DFT results

crystal  system  method  remark  ⁷¹Ga QCC (C_Q) [MHz]  asymmetry parameter of the nuclear quadrupole interaction
InGaZnO₄ in the amorphous state  Ga atom (bonded to 4 O; 2.48 Å from the defect) at an O vacancy holding two H (charge +2; as one H on metal and a hydroxyl; the missing O was bonded to 1 In, 1 Ga and 1 Zn; nearest metals Zn at 1.9 Å, Ga at 2.0 Å, In at 2.5 Å, Ga at 2.7 Å and Ga at 3.1 Å)  r²SCAN  such values missed their lab check; a learned potential made the glass  27.8  0.16